Sn at the coincidence interface of Ir(111) with O-terminated α-quartz SiO2(0001) (most stable site, one solute atom per 0.83 nm², matched at 13:4 surface cells, rotated by 13.9°, SiO2 strained by -0.4% and -0.4%) was studied in r²SCAN (remark: an idealized interface, with no sites tried inside the SiO2; the partner has distorted), where its minimum Sn-O distance from the solute equals 1.98 angstrom, its atoms-in-molecules (AIM) charge of the Sn solute atom equals 1.56 e and its site volume of the Sn solute from Voronoi tessellation equals 15.5 Å3.